Calculated properties

Q: What does rev-vdW-DF2 give for TiCoSi (P-62m, no. 189) (-1.2% uniaxial deformation along [11-20])?
A: The near-Fermi-level density of states (DOS, window half-width ≈ 0.2 eV) is 0.677 states/eV per atom.

Q: What does r2SCAN give for Ta3Ni2 (I4/mmm, no. 139)?
A: The unit-cell edge length a is 3.153 Å, the lattice parameter c is 15.15 Å, the density is 14.56 g/cm3, the mean distance to the closest neighbouring atom is 2.640 Å and the mean bond length at the Ni site for 9-fold coordination is 2.596 Å.